PET-OMat-S (machine-learned potential) predicts that an isolated sheet of CrBr2Cl (remark: doubtful: the cell and its end members may not have kept one structure) has a mixing enthalpy ΔH_mix with respect to CrBr3 and CrCl3 in the same 2D structure of 2.055 meV per atom.